PET-OMAD-S (machine-learned potential) run on CdHgSTe (#160) finished: volume = 29.6 Å³ per atom
PBEsol run on IrErGe3 (#107) finished: density of states within about 0.4 eV of the Fermi level = 1.364 states/eV per atom, spin polarisation near the Fermi level = -79.19 %, largest spin moment on one atom = 2.418 μB